Simulation summary

HSE06 (partly with r2SCAN force constants) + T-matrix and Boltzmann transport gives an interstitial fluorine atom (F_i) in corundum (alumina) (charge state -1, free-carrier scattering neglected, defect concentration 1 × 10²⁰ cm⁻³) (remark: the same calculation in r2SCAN missed its lab check on dopants that give free carriers; the defect's scattering is probably a little low) a mean defect-induced phonon scattering rate at 2 THz of 0.59 ns⁻¹, a mean defect-induced phonon scattering rate at 3 THz of 3.2 ns⁻¹, a mean defect-induced phonon scattering rate at 4 THz of 13 ns⁻¹, a mean defect-induced phonon scattering rate at 6 THz of 130 ns⁻¹, a mean defect-induced phonon scattering rate at 8 THz of 110 ns⁻¹ and a mean defect-induced phonon scattering rate at 12 THz of 150 ns⁻¹. HSE06 (partly with r2SCAN force constants) + T-matrix and Boltzmann transport predicts that a tantalum atom occupying a carbon lattice site (Ta_C) in beta-silicon carbide (charge state +1, off-center Ta, free-carrier scattering neglected, defect concentration 1×10²⁰ cm⁻³) (remark: the same calculation in r2SCAN missed its lab check on dopants that give free carriers; the defect's scattering is probably a little low; from a small supercell, whose images affect the defect strongly) has a mean defect-induced phonon scattering rate at 2 THz of 5.2 ns⁻¹, a mean defect-induced phonon scattering rate at 3 THz of 120 ns⁻¹, a mean defect-induced phonon scattering rate at 4 THz of 700 ns⁻¹, a mean defect-induced phonon scattering rate at 6 THz of 110 ns⁻¹, a mean defect-induced phonon scattering rate at 8 THz of 230 ns⁻¹ and a mean defect-induced phonon scattering rate at 12 THz of 160 ns⁻¹. HSE06 (partly with r2SCAN force constants) + T-matrix and Boltzmann transport predicts that Mg on Ge's site in zinc-blende GeSi (F-43m) (ordered model, charge -2, no free-carrier scattering, 1e20 defects/cm³) (remark: the same calculation in r2SCAN missed its lab check on dopants that give free carriers; the change in the bonds probably reaches beyond the atoms calculated; the real, disordered material conducts heat much less well) has a mean defect-induced phonon scattering rate at 0.5 THz of 0.031 ns⁻¹, a mean defect-induced phonon scattering rate at 1 THz of 0.51 ns⁻¹, a mean defect-induced phonon scattering rate at 1.5 THz of 3.0 ns⁻¹, a mean defect-induced phonon scattering rate at 2 THz of 15 ns⁻¹, a mean defect-induced phonon scattering rate at 3 THz of 110 ns⁻¹ and a mean defect-induced phonon scattering rate at 4 THz of 59 ns⁻¹. HSE06 (partly with r2SCAN force constants) + T-matrix and Boltzmann transport predicts that a chlorine atom occupying an oxygen lattice site (Cl_O) in rock-salt magnesium oxide (charge state +1, free-carrier scattering neglected, defect concentration 1 × 10²⁰ cm⁻³) (remark: the same calculation in r2SCAN missed its lab check on dopants that give free carriers; the defect's scattering is probably a little low) has a mean defect-induced phonon scattering rate at 2 THz of 0.12 ns⁻¹, a mean defect-induced phonon scattering rate at 3 THz of 0.67 ns⁻¹, a mean defect-induced phonon scattering rate at 4 THz of 2.7 ns⁻¹, a mean defect-induced phonon scattering rate at 6 THz of 35 ns⁻¹, a mean defect-induced phonon scattering rate at 8 THz of 160 ns⁻¹ and a mean defect-induced phonon scattering rate at 12 THz of 190 ns⁻¹. r2SCAN + T-matrix and Boltzmann transport gives a germanium atom occupying a gallium lattice site (Ge_Ga) in indium gallium zinc oxide (No. 160) (ordered model, q = +1, n_def = 1×10²⁰ cm⁻³, without phonon-carrier scattering) (remark: this method missed its lab check on dopants that give free carriers; the defect's scattering is probably a little low; the real, disordered material conducts heat much less well) a mean defect-induced phonon scattering rate at 0.5 THz of 0.0020 ns⁻¹, a mean defect-induced phonon scattering rate at 1 THz of 0.029 ns⁻¹, a mean defect-induced phonon scattering rate at 1.5 THz of 0.14 ns⁻¹, a mean defect-induced phonon scattering rate at 2 THz of 0.47 ns⁻¹, a mean defect-induced phonon scattering rate at 3 THz of 13 ns⁻¹ and a mean defect-induced phonon scattering rate at 4 THz of 6.9 ns⁻¹. r2SCAN + T-matrix and Boltzmann transport gives a substitutional tantalum atom (Ta_Si) in c-silicon (charge state +1, off-center Ta, free-carrier scattering neglected, defect concentration 1×10²⁰ cm⁻³) (remark: this method missed its lab check on dopants that give free carriers) a mean defect-induced phonon scattering rate at 1 THz of 1.4 ns⁻¹, a mean defect-induced phonon scattering rate at 1.5 THz of 15 ns⁻¹, a mean defect-induced phonon scattering rate at 2 THz of 340 ns⁻¹, a mean defect-induced phonon scattering rate at 3 THz of 170 ns⁻¹, a mean defect-induced phonon scattering rate at 4 THz of 170 ns⁻¹ and a mean defect-induced phonon scattering rate at 6 THz of 150 ns⁻¹. r2SCAN + T-matrix and Boltzmann transport predicts that a beryllium atom occupying a gallium lattice site (Be_Ga) in monoclinic gallium oxide (Ga_tet site, -1 charge state, n_def = 1×10²⁰ cm⁻³, scattering by free carriers not included) (remark: this method missed its lab check on dopants that give free carriers; the defect's scattering is probably a little low; the change in the bonds probably reaches beyond the atoms calculated) has a mean defect-induced phonon scattering rate at 1.5 THz of 0.53 ns⁻¹, a mean defect-induced phonon scattering rate at 2 THz of 2.2 ns⁻¹, a mean defect-induced phonon scattering rate at 3 THz of 8.4 ns⁻¹, a mean defect-induced phonon scattering rate at 4 THz of 39 ns⁻¹ and a mean defect-induced phonon scattering rate at 6 THz of 70 ns⁻¹. r2SCAN + T-matrix and Boltzmann transport gives a substitutional hydrogen atom (H_Ge) in germanium-I (q = -3, H relaxed off-site to a vacancy–interstitial-like geometry, no electron–phonon scattering, defect density 1e20 cm⁻³) (remark: this method missed its lab check on dopants that give free carriers; rough, as its electronic state depends on the k-points; rough, as an atom is too loosely held to be harmonic; sensitive to a small gap between the defect's levels) a mean defect-induced phonon scattering rate at 0.5 THz of 0.47 ns⁻¹, a mean defect-induced phonon scattering rate at 1 THz of 9.6 ns⁻¹, a mean defect-induced phonon scattering rate at 1.5 THz of 130 ns⁻¹, a mean defect-induced phonon scattering rate at 2 THz of 140 ns⁻¹, a mean defect-induced phonon scattering rate at 3 THz of 85 ns⁻¹ and a mean defect-induced phonon scattering rate at 4 THz of 130 ns⁻¹.